{"formula": "amorphous phase of InGaZnO4 (270 K/ps quench)", "case": "Zn atom (neighbours O at 1.91, 1.93 and 2.09 Å; H at 1.72 Å; nearest metal In at 3.16 Å; 1.72 Å from the defect) at an O vacancy holding one H (charge +1; as H on metal; the missing O was bonded to 2 In and 1 Zn; nearest metals Zn at 1.9 Å, In at 2.1 Å, In at 2.3 Å, Ga at 3.2 Å and Ga at 3.3 Å)", "xc": "HSE06 on r²SCAN geometries", "remark": "such values missed their lab check; a learned potential made the glass", "quadrupole coupling C_Q of ⁶⁷Zn [MHz]": 18.1, "field-gradient asymmetry η": 0.60}